Formula  Symmetry  Case  Functional  Remark  Binding energy (positive for attraction) [eV]
Ru  P6₃/mmc  Cu on one Ru site paired with F displaced from the center of a second, vacant Ru site, supercell of 96 sites, pair distance 3.44 Å, ideal sites 3.79 Å apart, 2 shared host neighbours, F with 3 neighbouring Ru  r2SCAN  this method missed its lab check on indium's pairs in Cu and Ag; may include binding to the vacancy beside F  0.003